With r2SCAN, we obtain for PdCo2Sn4 in C2/m (+1.6% biaxial strain in the (100) plane) a longest distance from Sn to its first shell of neighbours of 3.268 Å and a strain normal to the (100) plane of -1.432 %.
Calculations on K3AuSn4 in Pmmn, no. 59 (at 3 gigapascals) with HSE06 yield a longest distance from Sn to its first shell of neighbours of 3.135 Å and a change in volume of -13.37 %.